Computed values

BaAg2Zn (R-3m) was studied in HSE06 hybrid DFT, where its density of states within about 0.2 eV of the Fermi level equals 0.460 states/eV per atom and its mean Fermi velocity equals 7.053 10⁵ m/s.

Sc2AuIn (P4/mmm) (at p = 1 GPa) was studied in HISS, where its density of states within about 0.2 eV of the Fermi level equals 0.355 states/eV per atom.